## reaction ZrCp2Cl2* → ZrCpCl2* + (Cp)* on Si-terminated ZrSi2(021) (axes c < a < b)
r2SCAN+rVV10//rev-vdW-DF2 results
remark: the same calculation in rev-vdW-DF2 missed its lab check; the barrier may be far too high, as the path may not begin at the reactant's lowest pose; the saddle is mainly another motion than the bond's breaking
activation barrier from the adsorbed reactant: 0.97 eV
energy of the transition state relative to the gas-phase reactant: -0.12 eV

## wet-etch step in which aqueous OH⁻ and N(CH$_3$)$_4$⁺ together break the Si-O bond of the SiO$_2$ model Si(OSiH$_3$)(OH)F-OSiH$_3$, 3 further explicit waters, etchant at 1 mol/L, its parts already together, associative path
r2SCAN-D4/SMD//B3LYP-D4 results
remark: this method missed its lab check; the change with temperature is unreliable
log10 of the Eyring rate per bond in s⁻¹ (80 °C, 1 mol/L of preassociated etchant): 4.3

## chlorinated rutile TiO2(110), with 2.6 terminal Cl and 2.6 bridging Cl per nm², surface O atom (bonded to H and 2 Ti; donating an H bond to Br; 1.2 Å below the adsorbate-free surface's top heavy atom) beside reacted HBr (split into Br (on Ti) and H (on O)), coverage 0.87 per nm²
HSE06 ΔSCF on r2SCAN+rVV10 geometries results
remark: its lab check passed, but had no case like this; other products may be lower
core-level O 1s binding energy (from the vacuum level of the adsorbate-free surface, calibrated to one measured line): 537.78 eV
core-level O 1s binding-energy shift (relative to the substrate's own line): 1.11 eV

## third transition state in the aqueous oxidation of the Si-H bond of SiF3-H by ClO⁻, 3 further explicit waters, etchant at 1 mol/L, multistep oxidation; at this point: H-O forms, Si-H breaks and O-Cl breaks
ωB97M-V/SMD//B3LYP-D4 results
Si-H Wiberg bond order (bond to the leaving group): 0.50
intrinsic atomic orbital charge on the central Si: 1.81 e
intrinsic atomic orbital charge on the leaving H: -0.17 e